DFT results

When O-deficient site (V_O) with added F close to the a-HfO2/a-InGaZn4O7 interface (1.0 Å into the amorphous HfO2 from interface 1) is calculated with HSE (remark: one site in one model; the defect moves or rebonds away from this site; a lower structure may be missing; not checked against measurements), the fluorine binding energy with respect to interstitial F 4.1 Å into amorphous HfO2 (positive = bound), Fermi level at the valence-band maximum of amorphous InGaZn4O7 is -2.72 eV, the EB, positive when bound, relative to interstitial F 4.1 Å deep in amorphous HfO2, EF at the centre of the amorphous InGaZn4O7 gap is -0.25 eV and the F binding energy relative to interstitial F 4.1 Å into a-HfO2, positive if bound, EF at the CBM of a-InGaZn4O7 is 0.27 eV.